Task: estimate the PET-OMAD-S (machine-learned potential) result for As4In4SZn (R3m).
Answer: bulk modulus 55 GPa

Task: estimate the GGA-PBEsol result for Ba2BiKO5 (Immm).
Answer: bulk modulus 75 GPa

Q: What does PET-OMat-S (machine-learned potential) give for ReNiSn (F-43m) (on the lattice of MnNiSn)?
A: The bulk modulus is 157 GPa.

Q: What does PET-OMat-S (machine-learned potential) give for Co3In3Ni2 (P-62m)?
A: The bulk modulus is 109 GPa.

Q: What does HSE give for L12 HfPt3?
A: The bulk modulus is 251 GPa.

Q: What does r²SCAN give for W2N (ditungsten nitride) (P-31m) (same cell size and shape as Cr2N)?
A: The bulk modulus is 977 GPa.

Q: What does DFT-LDA give for Ca3MgO (Pm-3m)?
A: The bulk modulus is 49 GPa.

Q: What does PET-OMat-S (machine-learned potential) give for La2MgNbO6 (R-3)?
A: The bulk modulus is 147 GPa.